Simulation summary

| crystal | symmetry | case | functional | remark | result |
|---|---|---|---|---|---|
| GeRuTi | No. 46 | holes | HSE06+SOC | - | maximum power factor divided by relaxation time at room temperature 0.25 ×10¹⁰ W/(m K² s); maximum power factor divided by relaxation time at 600 K 0.29 ×10¹⁰ W/(m K² s); maximum power factor divided by relaxation time at 900 K 0.0046 ×10¹⁰ W/(m K² s) |
| CaLu2O4 | Cmcm | holes | r²SCAN+SOC | - | Seebeck coefficient at room temperature and a carrier concentration of 1e+18 cm⁻³ 634 μV K⁻¹; Seebeck coefficient at room temperature and a carrier concentration of 1e+19 cm⁻³ 437 μV K⁻¹; Seebeck coefficient at room temperature and a carrier concentration of 1e+20 cm⁻³ 244 μV K⁻¹; Seebeck coefficient at room temperature and a carrier concentration of 1e+21 cm⁻³ 84 μV K⁻¹ |
| molybdenum diselenide | No. 187 | - | r²SCAN+rVV10 | - | mean atomic volume 21.3 Å^3/atom |
| Al5Ba4 | No. 194 | - | DFT-r2SCAN | - | single-axis rms displacement u_rms (Ba, 298 K) 0.119 Å; single-axis rms displacement u_rms (Al, 298 K) 0.109 Å |
| YCu3S3 | P-31m | - | DFT-r2SCAN | - | average second-order on-site IFC of Y atoms 128 N/m; average second-order on-site IFC of Cu atoms 50 N/m; average second-order on-site IFC of S atoms 133 N/m |
| CaHfO6W | No. 163 | at a temperature of 300 K | DFT-r2SCAN | - | heat-carrier mean free path (median) 27 nm; median heat-carrier speed 2.4 km/s; median relaxation time of heat-carrying phonons 9.8 ps |
| KTl2UI6 | R3 | - | r²SCAN+U | - | single-axis rms displacement u_rms (K, 0 K) 0.074 Å; single-axis rms displacement u_rms (Tl, 0 K) 0.054 Å; single-axis rms displacement u_rms (U, 0 K) 0.041 Å; single-axis rms displacement u_rms (I, 0 K) 0.059 Å |
| As4CdMgSi2 | No. 82 | - | r²SCAN+SOC | - | undoped electrical conductivity over relaxation time at 900 K 0.00049 ×10¹⁸ per Ω m s |
| Ba4InNbO8 | Cmmm | - | DFT-r2SCAN | - | ⟨ħω_LO⟩ 58 meV |
| K2PdS2 | No. 71 | holes | r²SCAN+SOC | The undoped crystal's own electrons and holes change the coefficient by 10 μV/K or more up to 10¹⁸ per cm³ at 900 K, and the second set's often at heavier doping and lower temperature too. Those values hang on the gap, and on giving electrons and holes the same relaxation time. r2SCAN usually makes a gap too narrow. HSE06 gives these bands a gap of 2.24 eV | Seebeck coefficient at 900 K and a carrier concentration of 1e+18 cm⁻³ 539 μV K⁻¹; Seebeck coefficient at 900 K and a carrier concentration of 1e+19 cm⁻³ 621 μV K⁻¹; Seebeck coefficient at 900 K and a carrier concentration of 1e+20 cm⁻³ 426 μV K⁻¹; Seebeck coefficient at 900 K and a carrier concentration of 1e+21 cm⁻³ 228 μV K⁻¹ |
| AsBa2MgP | No. 36 | - | r²SCAN and r²SCAN+rVV10 | - | index of refraction for a-polarized light 2.809; refractive index for light polarized along the b axis 2.730; refractive index n_c (E ∥ c) 2.842 |
| CCaCsFO3 | No. 189 | - | DFT-r2SCAN | - | ordinary refractive index 1.613; refractive index n_c (E ∥ c) 1.510 |